Calculated properties

BaAsF5 (P-1)
functional: r²SCAN
electron density-of-states effective mass: 4.3 m0
electron effective density of states (Nc) at 300 K: 2.3e+20 cm^-3
energy difference between the first and second conduction bands: 0.04 eV
hole mass: 11 m0
m_h* (DOS): 13 m0
effective valence band density of states (300 K): 1.2e+21 cm^-3